Simulation summary

DFT (PBEsol) gives ScPt2Sn (space group P6_3/mmc, hexagonal) a minimum optical phonon frequency ω_min at the Γ point (imaginary modes negative) of 46.26 cm⁻¹, a basal-plane resistivity due to electron-phonon scattering at 300 K of 15.71 μΩ-cm, a phonon-limited electrical resistivity ρ_c at 300 K of 50.88 μΩ-cm, a λ_ep of 0.340 and a 300 K electron mean free path of 8.360 nm.
DFT (PBEsol) gives CaLaNi2Si4 (space group Amm2, orthorhombic) (at 4 GPa) a minimum optical phonon frequency ω_min at the Γ point (imaginary modes negative) of 126.0 cm⁻¹.
DFT (PBEsol) gives As2O2Se (space group I4/mmm) a minimum optical phonon frequency ω_min at the Γ point (imaginary modes negative) of -185.1 cm⁻¹.
PET-OMat-S (machine-learned potential) gives Ag5Cu (space group P4/mmm) a minimum optical phonon frequency ω_min at the Γ point (imaginary modes negative) of 54.33 cm⁻¹.
r2SCAN meta-GGA predicts that Al2SSe2 (space group Cc, monoclinic) (+2% biaxial strain in the (010) plane) has a minimum optical phonon frequency ω_min at the Γ point (imaginary modes negative) of 72.40 cm⁻¹, an orientationally averaged electronic relative permittivity ε_r,∞ of 4.902 and an orientationally averaged refractive index in the long-wavelength limit of 2.214.
DFT (PBEsol) predicts that beta-cristobalite AlPO4 has a minimum optical phonon frequency ω_min at the Γ point (imaginary modes negative) of -88.74 cm⁻¹.
DFT-LDA gives CaAuB (space group P-6m2, hexagonal) a minimum optical phonon frequency ω_min at the Γ point (imaginary modes negative) of 158.5 cm⁻¹.
DFT (PBEsol) gives Pt4Ag (space group R-3m, rhombohedral) a minimum optical phonon frequency ω_min at the Γ point (imaginary modes negative) of 35.75 cm⁻¹.
When unstrained ZnSe (F-43m) is measured, the refractive index is 2.44 (in the infrared). When unstrained ZnSe (cubic, F-43m) is measured, the electronic permittivity is 5.9. r2SCAN+D3(BJ)-ATM gives zinc-blende ZnSe (space group F-43m) (+3% uniaxial strain along [001], other dimensions held) a minimum optical phonon frequency ω_min at the Γ point (imaginary modes negative) of 197.4 cm⁻¹, an orientationally averaged electronic relative permittivity ε_r,∞ of 6.439 and an orientationally averaged refractive index in the long-wavelength limit of 2.537.
DFT (PBEsol) predicts that Ta8MnMo (space group P-1, triclinic) has a minimum optical phonon frequency ω_min at the Γ point (imaginary modes negative) of 108.0 cm⁻¹.
SevenNet-l3i5 (machine-learned potential) predicts that Ti2Ru2NiCuAl2 (space group P-4m2) has a minimum optical phonon frequency ω_min at the Γ point (imaginary modes negative) of 46.48 cm⁻¹.
PET-OMat-S (machine-learned potential) predicts that HfRuRhGa (space group F-43m) (+4.5% biaxial strain in the (001) plane, other dimensions held) has a minimum optical phonon frequency ω_min at the Γ point (imaginary modes negative) of 129.7 cm⁻¹.